cubic gallium monophosphide, Te_P–Hᵢ pair, charge +1, spin 1/2, about Cs symmetry, nucleus: P with 1 H at 1.50 Å and 4 Ga at 2.36 to 2.62 Å, 2.62 Å from the atom with the most spin / r2SCAN on HSE06 geometries (remark: this charge is never the stable one; the isotropic part lacks core polarization) / isotropic ³¹P hyperfine coupling a 90.9 MHz / axial ³¹P hyperfine coupling b (A∥ = a + 2b) -13.3 MHz
gallium zinc oxide (amorphous, 2 Ga per 1 Zn), O atom (bonded to 3 Ga and 1 Zn; 2.44 Å from the defect) at an O vacancy holding one H (charge -1; as H on metal; the missing O was bonded to 3 Ga; nearest metals Ga at 1.7 Å, Ga at 1.8 Å, Ga at 2.2 Å, Zn at 2.9 Å and Ga at 3.1 Å) / HSE06 on r2SCAN geometries (remark: such values missed their lab check; a learned potential made the glass; metals trap two of the electrons) / quadrupole coupling C_Q of ¹⁷O -2.82 MHz
Mo(110) with no preadsorbed species, band of the rock of CH3 bonded to three Mo (the higher in wavenumber of 2 such; one mode per cell) at the reacting site after the step AlMe3 → AlMe2* + Me*, 1.1 nm² cell / r2SCAN+rVV10 (remark: not checked against measurements; the product may have lower forms) / infrared intensity (per cell, field normal to the surface) 0.0 km/mol
isolated Mg(ads) at step B (triangular microfacet) of Ir(111) / transition-state theory on RPBE with r2SCAN+rVV10's prefactor (remark: the same calculation in r2SCAN+rVV10 missed its lab check on barriers) / rate per path of hopping along the step's foot (25 °C) 1.1e+08 s⁻¹ / rate per path of hopping along the step's foot (100 °C) 8.3e+08 s⁻¹ / rate per path of hopping along the step's foot (250 °C) 8.2e+09 s⁻¹ / rate per path of hopping along the step's foot (400 °C) 2.9e+10 s⁻¹
interstitial H near the HfO₂/In-terminated InP(001) interface, 4.5 Å into the InP from interface 2, the lower cation-terminated (001) face of InP against HfO2, bonded to 1 H at charge +1, bonded to 1 In at charge -1 / HSE06 (remark: one site in one model; one charge is only metastable; the defect moves or rebonds away from this site; its depth differs with its charge; this method missed its lab check) / transition level above valence band of InP (+1/0) 3.12 eV / transition level below conduction band of InP (+1/0) -1.80 eV / transition level above valence band of amorphous HfO2 (+1/0) 4.65 eV / transition level below conduction band of amorphous HfO2 (+1/0) 0.91 eV / transition level above valence band of InP (+1/-1) 2.07 eV / transition level below conduction band of InP (+1/-1) -0.75 eV
bare β-Si3N4(0001), C atom (bonded to 3 H and N; one of 8 alike) of intact adsorbed Zr(NMe2)4, coverage 0.67 per nm² / r2SCAN ΔSCF on r2SCAN+rVV10 geometries (remark: not checked against measurements; the surface is metastable, as it has a lower form; partly dissociated, with a bond stretched by over 18%) / core-level C 1s binding-energy shift (relative to C bonded to 3 H and N in gaseous Zr(NMe2)4, a mean over 8 such atoms) 0.38 eV / initial-state part of the C 1s shift (relative to C bonded to 3 H and N in gaseous Zr(NMe2)4, a mean over 8 such atoms) 1.38 eV / final-state (screening) part of the C 1s shift (relative to C bonded to 3 H and N in gaseous Zr(NMe2)4, a mean over 8 such atoms) -1.00 eV
monoclinic hafnium(IV) oxide, Nb_Hf–Y_Hf pair, charge -1, spin 1/2, about C1 symmetry / r2SCAN on HSE06 geometries / net spin on all the Hf atoms 0.06 electrons / net spin on all the Nb atoms 0.74 electrons / net spin on all the O atoms 0.20 electrons / net spin on all the Y atoms 0.00 electrons
wurtzite gallium mononitride, Co_Ga defect, charge +1, spin 5/2, about C3v symmetry, nucleus: Co with 4 N at 1.90 to 1.91 Å, part of the defect and with the most spin / HSE06 (remark: transition-metal guests' couplings missed their lab check; the orbital term is left out, and may be large) / isotropic ⁵⁹Co hyperfine coupling a -142 MHz / axial ⁵⁹Co hyperfine coupling b (A∥ = a + 2b) 0.91 MHz
α-cristobalite SiO2(101) with 4.9 single silanols per nm², band of the bend of OH bonded to Si (mixed with the motion of the slab's own bonds; the lower in wavenumber of 2 such; one mode per cell) at the reacting site after the step Mo(CO)6 → Mo(CO)5* + CO, 1.6 nm² cell / r2SCAN+rVV10 (remark: the product may have lower forms; less sure, as it couples to atoms that were held) / share of the named motion in the band 66 %
B4 ZnO, K on Zn's site, charge 0, spin 1/2, about Cs symmetry, nucleus: Zn with 4 O at 1.95 to 1.98 Å, 4.67 Å from the atom with the most spin, mean of 2 alike / HSE06 (remark: the isotropic part lacks core polarization) / principal ⁶⁷Zn hyperfine value (smallest in size) -1.25 MHz / principal ⁶⁷Zn hyperfine value (middle in size) -2.59 MHz / principal ⁶⁷Zn hyperfine value (largest in size) -2.90 MHz
anatase-phase TiO₂ with vanadium substituting for 4 of the titanium atoms and 1 titanium vacancy in 12 formula units, lowest arrangement found, stress-free, space group P1 / PBEsol (remark: not checked against measurements) / lowest zone-center optical phonon (35-atom cell, no LO-TO splitting) 66 cm-1 / highest zone-center optical phonon (35-atom cell, no LO-TO splitting) 980 cm-1
h-boron nitride in #194, Mg_B–V_N pair, at the measured lattice, charge 0, atom: Mg with 3 N at 1.90 to 2.29 Å and 2 B at 2.44 Å, part of the defect / PBEsol ΔSCF on r2SCAN geometries (remark: such values missed their lab check, which had only other elements; the frozen core may make Mg's shifts 10 to 20% too large) / core-level Mg 2p binding-energy shift (relative to Mg on B's site at charge -1) 1.82 eV
[Mn(H₂PO₄)(H₂O)₅]²⁺ in aqueous solution, octahedral, quintet, ligand bound by 1 phosphoryl O, protonated at phosphoryl O ×2; ligand, in any protonation state: phosphate / B3LYP-D4/C-PCM with 12 explicit outer waters / mean bond length from Mn to the ligand's phosphoryl O 1.849 Å / mean bond length from Mn to water 2.083 Å / number of hydrogen bonds donated to the outer waters 10 / number of hydrogen bonds accepted from the outer waters 1
amorphous In-Ga-Zn-O (In:Ga:Zn = 2:3:1), interstitial H (charge 0; as H on metal; nearest metals Zn at 1.9 Å, Zn at 1.9 Å, In at 2.8 Å, In at 3.0 Å and Ga at 3.2 Å) / HSE06 (remark: not checked against measurements; a learned potential made the glass) / energy relative to the mean of the two neighbouring charge states (positive if this form is never stable, counting only the hydride at -1) 2.67 eV
aqueous reaction of HCl with GeF₃-NHGe(OH)₃ (a model cluster for the oxidised surface of germanium nitride) that breaks the Ge–N bond, 3 further explicit waters, etchant at 1 mol/L, its parts already together, associative path / r2SCAN-D4/SMD//B3LYP-D4 (remark: this method missed its lab check; no saddle was found, so a constrained structure stands in for it) / Gibbs energy of the fifth transition state relative to the separated reactants (Ge-N breaks, 25 °C) -26.4 kJ/mol
gas-phase dissociative electron attachment e⁻ + Sc(NMe2)2(OH) → Sc(NMe2)2⁻ + OH / B2GP-PLYP-D3(BJ)//ωB97X-D3(BJ) (remark: not checked against measurements) / thermochemical threshold energy at 0 K 5.02 eV